First-principles data

Crystal; Case; Functional; Remark; Result
amorphous oxide with a metal composition of In:Ga:Zn = 10:1:1; O atom (bonded to 4 In at 2.09 to 2.30 Å), quenched structure 3, no defects; LAK on r2SCAN geometries; "such values missed their lab check; a learned potential made the glass"; ¹⁷O C_Q -2.61 MHz
amorphous oxide with a metal composition of In:Ga:Zn = 2:2:1; O atom (bonded to 1 In, 1 Ga and 1 Zn at 1.80 to 2.09 Å) (the lower in coupling of 2 such), quenched structure 4, no defects; r2SCAN; "such values missed their lab check; a learned potential made the glass"; "¹⁷O C_Q 4.72 MHz; ηQ 0.27"
InGaZnO₄ in the amorphous phase; O atom (bonded to 2 In, 1 Ga and 1 Zn at 2.09 to 2.18 Å), quenched structure 2, no defects; HSE06 on r2SCAN geometries; "such values missed their lab check; a learned potential made the glass"; ¹⁷O C_Q -2.45 MHz
amorphous oxide with a metal composition of In:Ga:Zn = 3:1:1; O atom (bonded to 3 In and 1 Zn at 2.08 to 2.31 Å), quenched structure 4, no defects; r2SCAN; "such values missed their lab check; a learned potential made the glass"; "¹⁷O C_Q 2.69 MHz; ηQ 0.20"
amorphous oxide with a metal composition of In:Ga:Zn = 5:1:3; "O atom (bonded to 1 In and 2 Ga; 2.95 Å from the defect) at an O vacancy holding one H (charge -1; as H on metal; the missing O was bonded to 2 In, 1 Ga and 1 Zn; nearest metals Ga at 2.0 Å, In at 2.2 Å, In at 2.2 Å, Zn at 2.3 Å and In at 3.4 Å)"; LAK on r2SCAN geometries; "such values missed their lab check; a learned potential made the glass; it may ionize in a larger cell; metals trap two of the electrons, and in HSE06 such forms are almost never as stable as charge +1"; ¹⁷O C_Q 5.21 MHz
amorphous In-Ga-Zn oxide (In:Ga:Zn = 1:2:1); O atom (bonded to 3 Ga at 1.86 to 1.94 Å), defect-free, quenched sample 1; LAK on r2SCAN geometries; "such values missed their lab check; a learned potential made the glass"; ¹⁷O C_Q 4.65 MHz
non-crystalline In-Zn oxide of metal composition In:Zn = 1:1; O atom (bonded to 1 In and 3 Zn at 1.91 to 2.34 Å), quenched structure 1, no defects; HSE06 on r2SCAN geometries; "such values missed their lab check; a learned potential made the glass"; ¹⁷O C_Q 3.40 MHz
amorphous oxide with a metal composition of In:Ga:Zn = 2:1:2; "O atom (bonded to 2 Ga and 1 Zn; 2.61 Å from the defect) at an O vacancy holding one H (charge +1; as H on metal; the missing O was bonded to 3 In and 1 Ga; nearest metals Ga at 1.9 Å, In at 2.2 Å, In at 2.4 Å, In at 2.5 Å and Ga at 3.4 Å)"; LAK on r2SCAN geometries; "such values missed their lab check; a learned potential made the glass"; ¹⁷O C_Q 3.90 MHz
non-crystalline In-Zn oxide of metal composition In:Zn = 1:2; "O atom (bonded to 2 In and 2 Zn; 2.92 Å from the defect) at interstitial H (charge -1; as H on metal; nearest metals Zn at 1.6 Å, In at 1.9 Å, Zn at 2.7 Å, Zn at 2.8 Å and Zn at 2.8 Å)"; LAK on r2SCAN geometries; "such values missed their lab check; a learned potential made the glass; the structure isn't a minimum in HSE06; usually not the lowest form at this charge"; ¹⁷O C_Q 1.57 MHz
non-crystalline In-Ga oxide of metal composition In:Ga = 3:1; "O atom (neighbours Ga at 1.88 Å (which has 5 O), In at 2.13 Å (4 O), In at 2.15 Å (7 O); 3.18 Å from the defect) at interstitial H (charge -1; as H on metal; nearest metals In at 1.8 Å, In at 2.0 Å, Ga at 3.3 Å, Ga at 3.4 Å and Ga at 3.5 Å)"; HSE06 on r2SCAN geometries; "such values missed their lab check; a learned potential made the glass; usually not the lowest form at this charge; includes a lasting rearrangement of the glass"; "¹⁷O C_Q 5.31 MHz; ηQ 0.27"
amorphous In2O3; O atom (bonded to 3 In at 2.07 to 2.11 Å), defect-free, quenched sample 3; r2SCAN with semicore states; "such values missed their lab check; a learned potential made the glass"; ¹⁷O C_Q 4.16 MHz
amorphous In-Ga-Zn oxide (In:Ga:Zn = 4:2:3); "O atom (bonded to 2 In and 2 Ga; 3.57 Å from the defect) at an O vacancy holding two H (charge +2; as one H on metal and a hydroxyl; the missing O was bonded to 4 In; nearest metals In at 2.1 Å, In at 2.3 Å, In at 2.6 Å, In at 2.6 Å and In at 3.3 Å)"; HSE06 on r2SCAN geometries; "such values missed their lab check; a learned potential made the glass"; ¹⁷O C_Q 2.12 MHz
amorphous In-Ga oxide (In:Ga = 1:1); O atom (bonded to 1 In and 2 Ga at 1.81 to 2.14 Å), defect-free, quenched sample 1; HSE06 on r2SCAN geometries; "such values missed their lab check; a learned potential made the glass"; ¹⁷O C_Q 4.50 MHz
non-crystalline In-Zn oxide of metal composition In:Zn = 5:1; O atom (bonded to 5 In at 2.18 to 2.41 Å), quenched structure 1, no defects; r2SCAN; "such values missed their lab check; a learned potential made the glass"; "¹⁷O C_Q 2.29 MHz; ηQ 0.28"
non-crystalline In-Ga oxide of metal composition In:Ga = 1:5; O atom (bonded to 3 Ga at 1.85 to 1.94 Å), quenched structure 1, no defects; r2SCAN; "such values missed their lab check; a learned potential made the glass"; "¹⁷O C_Q 4.68 MHz; ηQ 0.06"
amorphous oxide with a metal composition of In:Ga:Zn = 4:1:1; "O atom (of a hydroxyl; neighbours Zn at 1.99 Å (which has 5 O), Ga at 2.07 Å (5 O), In at 2.24 Å (6 O); H at 1.025 Å; 1.03 Å from the defect) at interstitial H (charge +1; as a hydroxyl; nearest metals Zn at 2.3 Å, In at 2.6 Å, Ga at 2.7 Å, In at 2.7 Å and In at 2.9 Å)"; LAK on r2SCAN geometries; "such values missed their lab check; a learned potential made the glass; includes a lasting rearrangement of the glass"; "¹⁷O C_Q -3.19 MHz; ηQ 0.65"